| formula | space group | system | theory | remark | result | measured |
|---|---|---|---|---|---|---|
| Sr₂VCl₆ | P321, #150 | - | r²SCAN | - | energy of formation -2.43 eV/atom | - |
| B2 HfRu | Pm-3m | (211) surface | r2SCAN+rVV10 | - | surface energy 3.06 J/m2 | - |
| Zr₃C₂N(101̄2) surface | P3̄m1, #164 | - | r²SCAN | on (10−12), with the saddle 0.52 eV below the gas | barrier to splitting gaseous H2O in r2SCAN 0.00 eV | - |
| lead molybdenum sulfide (PbMo₆S₈) | R3̄, #148 | - | r²SCAN | - | density 5.97 g/cm³; energy above competing phases -14 meV/atom; cohesive energy 4.79 eV/atom; states at Fermi level 0.47 per eV per atom | density 6.18 g/cm³ (Chevrel) |
| Lu3NiRh2 | P4/mmm | - | r²SCAN | - | shear modulus 50 GPa; Young's modulus 132 GPa | - |
| PbHg₂I₆ | C2/c, #15 | - | r2SCAN+rVV10 | - | energy of formation -0.44 eV/atom | - |
| Rh7Pt3 | C2/m | neutral Pt vacancy, Pt-rich | r²SCAN | - | defect formation energy 1.60 eV | - |
| 6H-carborundum | P6₃mc, #186 | Cu_Si defect | the study of a defect (r2SCAN, against HSE06's band edges) | - | defect's formation energy in mid-gap, under the growth that favours it 4.66 eV; defect's formation energy in mid-gap on its cheapest site, under the growth that favours it 4.65 eV | - |
| BaHf₄Se₈ | R3̄m, #166 | - | r²SCAN | - | bulk modulus 36 GPa | - |
| SrAg₇Au₈F₃₂ | I422, #97 | - | PBE0 | - | largest atomic moment 0.07 μB; magnetisation 0.02 T | - |
| Ti₃Ni₇ | C2/m, #12 | Hᵢ defect | OFR2 | in a cell of 20 atoms | binding energy of one added H atom 0.02 eV; volume that one added H atom takes up 2.3 Å³ | - |
| Hf₂NbB₆ | P6/mmm, #191 | - | r²SCAN | - | surface energy of the lowest termination of the easiest face at the B-rich limit 2.55 J/m²; work function of the lowest termination of the easiest face at the B-rich limit 4.33 eV | - |
| Hf₂Te | C2/m, #12 | - | r²SCAN | - | density 11.15 g/cm³; energy above competing phases 18 meV/atom; cohesive energy 5.56 eV/atom; states at Fermi level 0.59 per eV per atom | - |
| La5Sn3C | P63/mcm | - | r²SCAN | - | largest atomic moment 0.08 μB; magnetisation 0.04 T; size of the spin polarisation at Fermi level 50 % | - |
| MgB7 | Imma | - | HSE06 | - | calculated least direct gap 2.52 eV; density 2.66 g/cm³; energy above competing phases -36 meV/atom | density 2.59 g/cm³ (MgAlB14 type, powder) |
| BaMgO2 | P3121 | - | HSE06 | - | calculated least direct gap 4.88 eV; density 4.76 g/cm³; energy above competing phases 43 meV/atom | - |